We ran r2SCAN+rVV10 on a Si atom (in Cl3Si; bonded to 3 Cl, and to Ti of the surface) of the adsorbed product of the step Si2Cl6 → SiCl3* + SiCl3* (SiCl3 = trichlorosilyl) on bare r-TiO$_2$(110) (rutile phase) (coverage 0.87 per nm²) (remark: the product may have lower forms) and found that its length of the shortest silicon–chlorine bond is 2.05 Å, its maximum bond distance r$_{max}$(Si–Cl) is 2.18 Å, its length of the Si-Ti bond to the substrate is 2.69 Å and its height above the topmost non-hydrogen atom of the adsorbate-free surface is 1.4 Å.